First-principles data

Sn₃PbO₆ in R3 by DFT (PBEsol) (remark: doubtful: the cell and its end members may not have kept one structure) => excess enthalpy over a mechanical mixture of R-3 Pb₂O₃ and R-3 Sn₂O₃ 126.2 meV atom⁻¹